First-principles data

compound  case  functional  remark  Et − Ev (0/-1), a-InGaZn₄O₇ [eV]  Et − Ev (-1/-2), a-InGaZn₄O₇ [eV]
O_i near the a-HfO₂/a-InGaZn₄O₇ interface  0.5 Å into the amorphous InGaZn4O7 from interface 1, bonded to 1 Ga + 1 In + 2 Zn at charge 0, bonded to 1 Ga + 1 In + 2 Zn at charge -2  r2SCAN meta-GGA  one site in one model; a metastable level in HSE06; the glass itself may hold the carrier; includes a wider rearrangement of the stack; the defect moves or rebonds away from this site; the same calculation in HSE06 missed its lab check  1.00  0.89